First-principles data

## AlYLu₂O₆ (space group R3̄), fixed La₂YAlO₆ cell
HSE06 results
calculated band gap: 5.31 eV